Calculated properties

Within DFT (PBEsol), atomic F_ads on the (111) face of copper (Fm3̄m) (F in an fcc hollow at the {100}-microfaceted (A) step of unreconstructed (557), coordinated to 1 terrace Cu and 2 Cu at the base of the step, terrace width 12.4 Å, F spacing 7.6 Å along the step) is found to have a height relative to the unrelaxed step edge of -0.53 angstrom, a lateral position relative to the bulk-terminated step edge (lower-terrace side positive) of 2.34 angstrom and a minimum F-Cu distance of 2.05 angstrom.